Computed values

Within r2SCAN+rVV10//rev-vdW-DF2, HCOOH* → COOH* + H* on Cp-precovered Rh(211) (1.7 Cp/nm²) (simulation cell of 1.78 nm² in the surface plane) (remark: the same calculation in rev-vdW-DF2 missed its lab check on clean surfaces' barriers; the barrier may be too high, as the path starts above the reactants' lowest state; the layer rearranges into a higher form than its reference, and a lower one may exist; the search may have missed a lower arrangement of the layer; the saddle is mainly another motion than the bond's breaking; the slab's lower magnetic state isn't used; the clean surface's cell may differ in width) is found to have a transition-state destabilisation relative to the clean surface, both energies referenced to the gas (positive = less stable) of 0.27 eV. the reaction Al(C2H5)3* → Al(C2H5)2* + C2H5* on Al-terminated θ-CuAl2(001) precovered with 6.2 I per nm² (1.46 nm² cell) was studied in optB88-vdW//rev-vdW-DF2 (remark: the same calculation in rev-vdW-DF2 missed its lab check on clean surfaces' barriers; it binds differently on the clean surface), where its transition-state destabilisation relative to the clean surface, both energies referenced to the gas (positive = less stable) equals 1.51 eV. the reaction CH3OH* → CH3O* + H* on Ru(0001) precovered with 5.9 C2H5 per nm² (1.02 nm² cell) was studied in optB88-vdW//rev-vdW-DF2 (remark: the same calculation in rev-vdW-DF2 missed its lab check on clean surfaces' barriers; it binds differently on the clean surface), where its transition-state destabilisation relative to the clean surface, both energies referenced to the gas (positive = less stable) equals 0.48 eV. N$_{2}$H$_{4}$* → NH$_{2}$NH* + H* on EtCp-precovered Ir(211) (1.6 EtCp/nm²) (simulation cell of 1.82 nm² in the surface plane) was studied in r2SCAN+rVV10//rev-vdW-DF2 (remark: the same calculation in rev-vdW-DF2 missed its lab check on clean surfaces' barriers; the clean surface's cell may differ in width), where its transition-state destabilisation relative to the clean surface, both energies referenced to the gas (positive = less stable) equals 0.36 eV.